r2SCAN run on Ca₂InAlO₅ in Cmc2₁, no. 36 (remark: signs depend on the cell's orientation) finished: r33^el = 0.11 pm/V, r13^el = 0.21 pm/V, r23^el = -0.26 pm/V, r42^el = -0.27 pm/V, r51^el = 0.23 pm/V